According to DFT-PBE, Co3Dy4Ga16 (space group P4/mmm, tetragonal) has an energy of formation of -0.51 eV per atom. According to DFT (r2SCAN), NiV2 (space group Fm-3m, cubic) has an energy of formation of 0.49 eV per atom. At the MS2 level, BaCaZr2O6 (space group Cmcm) (remark: doubtful: it includes the strain energy of another functional's geometry) shows an energy of formation of -3.46 eV per atom. According to rev-vdW-DF2, CHfSiSn (space group Pmm2, orthorhombic) (remark: doubtful: it includes the strain energy of another functional's geometry) has an energy of formation of 0.44 eV per atom. At the DFT-PBEsol level, Ba2O6SSr (space group Fm-3m, cubic) shows an energy of formation of -2.33 eV per atom. At the SevenNet-l3i5 (machine-learned potential) level, InN5Sc4 (space group I4/mmm, tetragonal) shows an energy of formation of -1.49 eV per atom. According to DFT-PBE, AlFeNiRu (space group F-43m, cubic) has an energy of formation of -0.31 eV per atom. At the DFT (r2SCAN) level, AlCd6SnZr10 (space group P-31m, trigonal) shows an energy of formation of -0.14 eV per atom. At the PET-OMat-S (machine-learned potential) level, MgPbSSe (space group P4/mmm, tetragonal) shows an energy of formation of -0.79 eV per atom. According to PBE+D3(BJ), SnSi5C6 (space group P3m1) (remark: doubtful: it includes the strain energy of another functional's geometry) has an energy of formation of -0.04 eV per atom. At the PET-MAD-S 1.6 (machine-learned potential) level, LuCdGe (space group P63mc) shows an energy of formation of -0.39 eV per atom. At the DFT (r2SCAN) level, SeTeZn2 (space group P-4m2, tetragonal) (remark: doubtful: it includes the strain energy of another functional's geometry) shows an energy of formation of -0.68 eV per atom. At the SevenNet-0 (machine-learned potential) level, LaLu3S4 (space group Pm-3m, cubic) shows an energy of formation of -1.90 eV per atom. At the DFT-PBE level, Hf3O8Sn (space group P-4m2, tetragonal) shows an energy of formation of -2.93 eV per atom. According to DFT (LDA), tin monophosphide (space group P-3m1, trigonal) has an energy of formation of 0.00 eV per atom. According to DFT-PBEsol, BClCu4N2 (space group P4/mmm, tetragonal) has an energy of formation of 0.14 eV per atom. At the r2SCAN+D3(BJ) level, SSe2TeW2 (space group P3m1, trigonal) (P3m1 ordering, 10% unlike pairs) shows an energy of formation of -0.53 eV per atom. At the RPBE+D3 level, AlIn5P6 (space group P3m1, trigonal) (remark: doubtful: it includes the strain energy of another functional's geometry) shows an energy of formation of -0.32 eV per atom. At the DFT (LDA) level, Ru3Co (space group Cmmm) (remark: doubtful) shows an energy of formation of 0.53 eV per atom. According to DFT (LDA), Mo2Se8VW (space group P-6m2, hexagonal) (remark: doubtful: it includes the strain energy of another functional's geometry) has an energy of formation of -0.69 eV per atom. According to DFT-PBEsol, TiNbO4 (space group Pmma) has an energy of formation of -2.79 eV per atom. At the DFT-PBEsol level, KBO2 (space group Fd-3m) shows an energy of formation of -2.14 eV per atom. Experimentally, KBO2 (R-3c) has a formation enthalpy of -981.6 kJ/mol (298.15 K). At the DFT-PBE level, AgIn2KSe4 (space group I-4, tetragonal) shows an energy of formation of -0.61 eV per atom. According to DFT (LDA), S3SeWZr (space group P3m1, trigonal) (remark: doubtful: it includes the strain energy of another functional's geometry) has an energy of formation of -1.10 eV per atom. At the rev-vdW-DF2 level, ε-molybdenum trioxide shows an energy of formation of -2.08 eV per atom. In experiments on MoO3 (molybdite, Pnma), the formation enthalpy is -745.2 kJ/mol (298 K). At the DFT-PBEsol level, CsCl-type RhZr shows an energy of formation of -0.76 eV per atom. At the SevenNet-0 (machine-learned potential) level, IrPtNi2Si4 (space group Pm) shows an energy of formation of -0.62 eV per atom. According to PET-OMAD-S (machine-learned potential), HfN6Zr5 (space group C2/m, monoclinic) has an energy of formation of -1.97 eV per atom. At the MACE-MPA-0 (machine-learned potential) level, Pb2Se2SnTe (space group Immm, orthorhombic) shows an energy of formation of -0.47 eV per atom. According to rev-vdW-DF2, SnTe4W (space group P-6m2, hexagonal) has an energy of formation of 0.03 eV per atom. At the DFT-PBEsol level, Heusler AlRu2Ta shows an energy of formation of -0.71 eV per atom. According to optB88-vdW, MgS2SeZn2 (space group P3m1, trigonal) (remark: doubtful: it includes the strain energy of another functional's geometry) has an energy of formation of -1.06 eV per atom.